* CaMg5As4 (space group P-3m1), -1% biaxial strain in the (0001) plane: HSEsol calculated smallest direct gap 2.054 eV
* orthorhombic GaVO<sub>4</sub> (space group Cmcm), uniaxial strain ∥ [100]: -1.5%: HSE06 calculated smallest direct gap 4.973 eV, energy relative to the unstrained cell 1.823 meV/atom, uniaxial stress, positive in tension -3.266 GPa